First-principles data

With PET-OMat-S+D3(BJ) (machine-learned potential), we obtain for the (110) surface of MgHfNi2Bi2 (I-42d) (6.5 Å film) a surface energy of 1.5 J/m2.
With HSE06, we obtain for the (010) surface of WTi2VC4 (C2/m) (6.0 Å film) a calculated band gap of 0.0 eV.
With r2SCAN+SOC, we obtain for HfZrCGe (P$\bar{6}$m2, hexagonal) a density of states within about 0.4 eV of the Fermi level of 0.356 states/eV per atom.
With r2SCAN+SOC, we obtain for CdZn2Te3 (Cmc21) a hole mass (harmonic mean over directions) of 0.221 m_e.
With HSE06, we obtain for the (001) surface of YWN$_{3}$ (Cmcm, orthorhombic) (film thickness 9.0 Å) a calculated smallest direct gap of 2.499 eV.
With r2SCAN, we obtain for the (11$\bar{2}$0) surface of SrIr$_{2}$CuGa$_{4}$ (R$\bar{3}$m, rhombohedral) (film thickness 10.6 Å) a mean distance to the nearest neighbour of 2.578 Å, a distance between the film's outermost nuclei of 8.659 Å and a shortest distance between two atoms of 2.438 Å.
Calculations on the (010) surface of In$_{2}$AlP$_{3}$ (Cm, monoclinic) (film thickness 12.2 Å) with PBEsol yield a calculated band gap of 1.1 eV.
Calculations on Gd substituting for Ca (Gd$_{\mathrm{Ca}}$) in fluorite calcium difluoride (substituted fraction x = 1/8) with r2SCAN yield a calculated widest gap near the Fermi level of 6.160 eV and a calculated gap between filled and empty levels of 0.000 eV. In the lab, undoped CaF2 (fluorite, Fm-3m) shows a band gap of 12.0 eV.
With HSE06, we obtain for a neutral P vacancy (V$_{\mathrm{P}}$) (site 3 of 4) in In$_{5}$NP$_{4}$ (Cm, monoclinic) (30-atom supercell, referenced to the pure elements) (remark: doubtful: it includes the strain energy of another functional's geometry) a formation energy of 2.4 eV.
With PBEsol, we obtain for UPO$_{4}$Cl (Cmcm, orthorhombic) a shear modulus (Hill average) of 35.00 GPa, a Young's modulus (Hill average) of 95.38 GPa, a largest spin moment on one atom of 1.641 μB, a Poisson's ratio (Hill average) of 0.363, a longitudinal speed of sound in a polycrystal of 5.310 km/s and a transverse speed of sound in a polycrystal of 2.465 km/s.
Calculations on Ni substituting for Pd (Ni$_{\mathrm{Pd}}$) in MnP-type palladium monosilicide (substituted fraction x = 1/16) with MACE-MPA-0 (machine-learned potential) yield a substitution energy of 0.3 eV.
Calculations on the (110) surface of Sc$_{2}$ZnN (Cmcm, orthorhombic) (film thickness 9.3 Å) with PBEsol yield a work function of 2.7 eV.
Calculations on CuNb$_{2}$Se$_{6}$ (C2/m, monoclinic) with SCAN+rVV10 yield a density of states within about 0.2 eV of the Fermi level of 0.370 states/eV per atom.
With LDA, we obtain for the (10$\bar{1}$0) surface of Ga$_{3}$As$_{2}$Sb (P31m, trigonal) (film thickness 12.3 Å) an electron affinity of 4.3 eV.
Calculations on Zr8Ga4BC3 (R-3m) with HSE06 (remark: doubtful: it includes the strain energy of another functional's geometry) yield an energy of mixing from Zr2GaC and Zr2GaB in the R-3m structure of -3.396 meV/atom.
Calculations on the (110) surface of Sc$_{2}$CrF$_{8}$ (C2/m, monoclinic) (film thickness 10.2 Å) with PBEsol+DMFT yield a largest lasting moment of a d shell in the paramagnet of 3.925 μB and a largest instantaneous moment of a d shell of 3.953 μB.
With HSE06, we obtain for Cl<sub>6</sub>K<sub>2</sub>RbTi (No. 148) a density of 2.215 g/cm³, a mean distance to the nearest neighbour of 2.668 Å, a lattice constant a of 7.839 Å, a lattice constant c of 17.93 Å, a mean distance from K to its 6 nearest neighbours of 3.206 Å and a mean distance from Rb to its 6 nearest neighbours of 3.258 Å.
Calculations on Pb substituting for As (Pb$_{\mathrm{As}}$) (site 1 of 3) in Y$_{2}$IrNi$_{3}$As$_{4}$ (P$\bar{4}$m2, tetragonal) (substituted fraction x = 1/16) with PET-OMat-S (machine-learned potential) yield a substitution energy of 2.0 eV.
With SevenNet-0 (machine-learned potential), we obtain for F substituting for N (F$_{\mathrm{N}}$) (site 1 of 3) in Zr$_{6}$N$_{5}$ (C2/m, monoclinic) (substituted fraction x = 1/15) a substitution energy of 0.1 eV.
With PET-OMat-S+D3(BJ) (machine-learned potential), we obtain for the (110) surface of SrYAgSSe2 (Cmcm) (7.8 Å film) a surface energy of 0.9 J/m2.
Calculations on a sheet of PbFI (P4/nmm) (2 layers) with vdW-DF-cx yield a cleavage energy of 0.3 J/m2.
With HSE06, we obtain for Lu substituting for Sc (Lu$_{\mathrm{Sc}}$) in Sc$_{2}$Mn$_{3}$Al (R$\bar{3}$m, rhombohedral) (substituted fraction x = 1/8) a substitution energy of 0.5 eV.
With HSE06, we obtain for the (100) surface of Nb$_{3}$Ru$_{4}$Cu (I4/mmm, tetragonal) (film thickness 4.4 Å) a work function of 4.5 eV.
With HLE17, we obtain for Cr substituting for Mo (Cr$_{\mathrm{Mo}}$) (site 4 of 5) in TiNbMo$_{5}$ (Fmm2, orthorhombic) (10% Cr-doped) a density of states within about 0.4 eV of the Fermi level of 0.947 states/eV per atom.